Simulation summary

4H-SiC/SiO₂ heterostructure formed on the polar faces (model no. 4), C atom (bonded to 1 H at 1.09 Å and 2 C at 1.53 Å; 0.7 Å from the defect's centre; 0.7 Å into the 4H-SiC from the interface at the Si face (0001) of 4H-SiC) at a regular C-C bond with added H (charge 0; spin moment 1 μB; 1.0 Å into the 4H-SiC from the interface at the Si face (0001) of 4H-SiC) in a stack
functional: HSE06
remark: one small model of the interface; the passivant doesn't stay bonded at the defect; the named bond stays whole, and another breaks
IAO-derived net atomic charge q(C) in the ground state: -0.22 e